LDA gives PdNi3Ge2 in P4mm a mean density of states in a window of roughly ±0.2 eV centred on E_F of 0.195 states/eV per atom.
PBEsol predicts that Fe4CoBi4 in I4/m (on the lattice of Fe4CoSb4) has a mean density of states in a window of roughly ±0.2 eV centred on E_F of 1.034 states/eV per atom, a spin polarisation in the vicinity of the Fermi level of -37.30 % and a largest single-site spin moment (m_max) of 2.095 Bohr magnetons.
r2SCAN+D3(BJ) gives C10H8N2S in No. 2 (at 4.5 gigapascals) a longest center-to-vertex distance in the H coordination polyhedron of 1.085 Å and a relative volume change of -17.20 %.
r2SCAN+D3(BJ) predicts that WTi2S2Te4 in No. 156 has a mean density of states in a window of roughly ±0.2 eV centred on E_F of 0.438 states/eV per atom.